B2GP-PLYP-D3(BJ)//ωB97X-D3(BJ) predicts that gaseous Cr(CO)5(N2) (name: pentacarbonyl(dinitrogen)chromium) (remark: not checked against measurements) has an adiabatic ionization energy of 8.96 eV.

CCSD(T)//ωB97X-D3(BJ) gives gaseous GaCl(NMe2) (name: chloro(dimethylamido)gallium) (remark: not checked against measurements; the ion is at best metastable) an adiabatic ionization energy of 7.22 eV.

B2GP-PLYP-D3(BJ)//ωB97X-D3(BJ) predicts that gaseous WHEt5 (name: pentaethylhydridotungsten) (remark: not checked against measurements) has an AIE (cation rearranges) of 5.55 eV, an electron affinity at the fixed neutral geometry of 0.20 eV, an adiabatic electron affinity (anion optimises to a rearranged structure) of 1.00 eV and an E(neutral) − E(anion) at the rearranged anion geometry of 1.50 eV.

B2GP-PLYP-D3(BJ)//ωB97X-D3(BJ) gives gaseous Ga(NH2)(NHtBu)2 (name: amidobis(tert-butylamido)gallium) (remark: not checked against measurements) an adiabatic ionization energy of 7.58 eV.

CCSD(T)//ωB97X-D3(BJ) gives gaseous SbH2(NiPr2) (name: (diisopropylamido)dihydridoantimony) (remark: not checked against measurements; the ion is at best metastable) an adiabatic ionization energy of 7.26 eV, an EA (adiabatic) of -0.21 eV and a VDE (anion) of 1.05 eV.

ωB97M-V//ωB97X-D3(BJ) gives gaseous BBr2(NHMe2) (name: dibromo(dimethylamine)boron) (remark: not checked against measurements) an adiabatic ionization energy of 5.21 eV.

B2GP-PLYP-D3(BJ)//ωB97X-D3(BJ) gives gaseous SeCl(NiPr2) (name: chloro(diisopropylamido)selenium) (remark: not checked against measurements; the ion is at best metastable) an adiabatic ionization energy of 7.80 eV.